With DFT-LDA, we obtain for CrSe in F-43m (remark: doubtful: it includes the strain energy of another functional's geometry) an energy per atom referenced to the NiAs-type structure of 227.9 meV per atom.
With PBEsol+D3(BJ), we obtain for zinc-blende GaAs an energy per atom referenced to the NiAs-type structure of -235.5 meV per atom.
Calculations on WC-type MoN in P-6m2 with r2SCAN+rVV10 (remark: doubtful: it includes the strain energy of another functional's geometry) yield an energy per atom referenced to the NiAs-type structure of 72.30 meV per atom.
Calculations on TiTe in Fm-3m with DFT (r2SCAN) (remark: not the ground state; doubtful: it includes the strain energy of another functional's geometry) yield an energy per atom referenced to the NiAs-type structure of 173.5 meV per atom.
Calculations on TcN in Fm-3m with DFT (PBEsol) (remark: doubtful: it includes the strain energy of another functional's geometry) yield an energy per atom referenced to the NiAs-type structure of 443.8 meV per atom.